Computed values

Calculations on D023-VAl3 (space group I4/mmm) with r2SCAN meta-GGA yield a plasma frequency of 3.28 eV, a rms Fermi velocity of 3.45 ×10⁵ m/s, a resistivity times mean free path of 16.8 ×10⁻¹⁶ Ω m², a lowest plasma frequency of 2.45 eV, a highest plasma frequency of 3.62 eV and a resistivity times mean free path along best axis of 14.1 ×10⁻¹⁶ Ω m².
Calculations on CaMgPt2Ga4 (space group Amm2) with r2SCAN meta-GGA yield a plasma frequency of 5.25 eV, a rms Fermi velocity of 7.67 ×10⁵ m/s, a resistivity times mean free path of 14.5 ×10⁻¹⁶ Ω m², a lowest plasma frequency of 4.50 eV, a highest plasma frequency of 5.98 eV and a resistivity times mean free path along best axis of 11.3 ×10⁻¹⁶ Ω m².
With r2SCAN meta-GGA, we obtain for CoLaCa2Sr (space group P4/mmm) a plasma frequency of 2.35 eV, a rms Fermi velocity of 3.81 ×10⁵ m/s, a resistivity times mean free path of 35.7 ×10⁻¹⁶ Ω m², a lowest plasma frequency of 1.98 eV, a highest plasma frequency of 2.96 eV and a resistivity times mean free path along best axis of 22.6 ×10⁻¹⁶ Ω m².
With r2SCAN meta-GGA, we obtain for AuAg2K2 (space group Immm) a plasma frequency of 4.04 eV, a rms Fermi velocity of 8.71 ×10⁵ m/s, a resistivity times mean free path of 27.0 ×10⁻¹⁶ Ω m², a lowest plasma frequency of 2.87 eV, a highest plasma frequency of 4.69 eV and a resistivity times mean free path along best axis of 22.4 ×10⁻¹⁶ Ω m².
With r2SCAN meta-GGA, we obtain for Y2CdGe2 (space group P4/mbm) a plasma frequency of 2.93 eV, a rms Fermi velocity of 5.18 ×10⁵ m/s, a resistivity times mean free path of 31.4 ×10⁻¹⁶ Ω m², a lowest plasma frequency of 2.68 eV, a highest plasma frequency of 3.38 eV and a resistivity times mean free path along best axis of 21.9 ×10⁻¹⁶ Ω m².
With r2SCAN meta-GGA, we obtain for Ru2FeMn (space group Imm2) a plasma frequency of 4.00 eV, a rms Fermi velocity of 3.12 ×10⁵ m/s, a resistivity times mean free path of 10.7 ×10⁻¹⁶ Ω m², a lowest plasma frequency of 2.83 eV, a highest plasma frequency of 4.96 eV and a resistivity times mean free path along best axis of 7.38 ×10⁻¹⁶ Ω m².
With r2SCAN meta-GGA, we obtain for Ni3Sr2Ge2 (space group Pmma) a plasma frequency of 2.66 eV, a rms Fermi velocity of 2.97 ×10⁵ m/s, a resistivity times mean free path of 22.9 ×10⁻¹⁶ Ω m², a lowest plasma frequency of 0.89 eV, a highest plasma frequency of 3.57 eV and a resistivity times mean free path along best axis of 13.1 ×10⁻¹⁶ Ω m².
With r²SCAN+rVV10, we obtain for orthorhombic platinum dibismuthide a plasma frequency of 2.58 eV, a rms Fermi velocity of 5.31 ×10⁵ m/s, a resistivity times mean free path of 41.3 ×10⁻¹⁶ Ω m², a lowest plasma frequency of 2.45 eV, a highest plasma frequency of 2.69 eV and a resistivity times mean free path along best axis of 38.9 ×10⁻¹⁶ Ω m².